First-principles data

With r²SCAN+rVV10, we obtain for CuBe₂GaS₄ (I4̄2m) a magnetic moment per atom of 0.00 Bohr magnetons per atom.